We ran r²SCAN on Dy3Mg6Ge5 in R-3m and found that its formation energy is -0.58 eV atom⁻¹.